Computed values

We ran PBEsol on Li4Cs4PoTe3 [I4mm] and found that its bulk modulus K is 17 GPa.

When Ti2W3Ta2 [R-3m] is calculated with BEEF-vdW, the DOS near E_F (about ±0.2 eV) is 1.272 states/eV per atom.

We ran LDA on AgAu3In8 [Pm-3m] and found that its DOS near E_F (about ±0.4 eV) is 0.316 states/eV per atom and its alloy formation enthalpy from the Fm-3m parent compounds AuIn2 and AgIn2 is 0.322 meV per atom.

When GaTa6Sb [Pm-3] is calculated with PBEsol, the formation energy is -0.11 eV atom⁻¹.

We ran PBEsol on PdSb2 [Pnnm] and found that its bulk modulus K is 98 GPa.

We ran HISS on MoYGe [P4/nmm] and found that its theoretical bandgap is 0.00 eV.

When In4P2BiSb [P-4m2] is calculated with r2SCAN, the frequency of the lowest Γ-point optical mode (negative values denote imaginary frequencies) is 30.09 cm⁻¹.

We ran r2SCAN on ZnRh5 [P4/mmm] (+1.6% biaxial strain in the (001) plane) and found that its theoretical bandgap is 0.00 eV.

When Sc4Y [I4/mmm] is calculated with r2SCAN, the bulk modulus K is 49 GPa.

When GaInZnTe4 [I-4] is calculated with MACE-MPA-0 (machine-learned potential), the bulk modulus K is 31 GPa.

When SrLaAg2P2 [P-3m1] is calculated with r2SCAN, the ρ(300 K) is 77.6 micro-ohm cm.

We ran DD-r²SCANH on RhNaRb2I4Br2 [C2/m] and found that its theoretical min. direct gap is 3.483 eV.

We ran r2SCAN on PbIn2Cl6 [R3] and found that its cell volume per atom is 29.1 Å³/atom.

We ran PET-OMat-S (machine-learned potential) on Ta6GeSi2 [P-62m] and found that its formation energy is -0.37 eV atom⁻¹.

When HfTi2Sb [P4/mmm] is calculated with r2SCAN, the ab-plane ρ × λ is 14.49 10⁻¹⁶ Ω m² and the ρλ product along [001] is 13.11 10⁻¹⁶ Ω m².

When Ta2Nb2AsN3 [Pmm2] is calculated with MACE-MPA-0 (machine-learned potential) (remark: doubtful: it relaxed to a cell whose proportions differ from the given one's by over 8%), the frequency of the lowest Γ-point optical mode (negative values denote imaginary frequencies) is 59.12 cm⁻¹.